{"formula": "ZnSnO3 in non-crystalline form", "case": "reaction Sn-O + H2 → Sn-H + H-O of one molecule with one Sn-O bond, at one 1.96 Å bond picked for a low transition state, with the attacked Sn bonded to 5 O, and the leaving O to 2 Zn and 1 Sn at angles of 104° and 124° to the bond, before the molecule comes", "xc": "r2SCAN+rVV10", "remark": "a learned potential made the glass", "Bader charge of the attacked Sn [e]": 2.47, "Bader charge of the leaving O [e]": -1.24}